Q: What does DFT (PBEsol) give for CoNi6Cu (P4/mmm)?
A: The ΔEf is 0.01 eV per atom.